Calculated properties

a-SiO₂ surface at a free OH coverage of 1.4 per nm², recoil ejection of Si(OH) from the surface, kick along the outward normal to the group Si(OH) as a whole, which has 3 Si-O bonds to the surface and whose Si lies 1.05 Å below the highest atom, 1.45 nm² cell at 0 K, one trajectory after a recoil of 20.29 eV, the departing fragment being the kicked atoms with any ligands that hung on them, less any that have broken away by r2SCAN molecular dynamics (remark: a learned potential made the glass) => local magnetic moment of the ejected fragment (atomic spheres) at 90.88 fs 0.01 Bohr magnetons, local magnetic moment of the ejected fragment (atomic spheres) at 126.61 fs 0.03 Bohr magnetons
Cl/Si(100) at a coverage of 8.5 nm⁻² (substrate initially bare with p(2×2) buckled dimers), recoil ejection of Cl from the surface, kick along the outward normal to the Cl atom, which has 1 Cl-Si bond to the surface and is outermost, 1.18 nm² cell at 0 K, one trajectory after a recoil of 4.509 eV, the departing fragment being the kicked atoms with any ligands that hung on them, less any that have broken away by r2SCAN molecular dynamics (remark: may be off, as the trajectory didn't conserve energy well) => local magnetic moment of the ejected fragment (atomic spheres) at 306.46 fs 0.12 Bohr magnetons